InEt3 adsorbed on hydroxylated wurtzite ZnO(0001), with 5.6 bridging OH per nm² (intact molecule, surface coverage 0.92 nm^-2) was studied in r2SCAN+rVV10 (remark: the slab has an unscreened polarization field; at best metastable, as a reacted form is lower in r2SCAN+rVV10; a bond of the surface opens), where its shortest In-O bond length between adsorbate and surface equals 2.18 Å and its maximum adsorption-induced In–C bond length change equals 0.063 Å.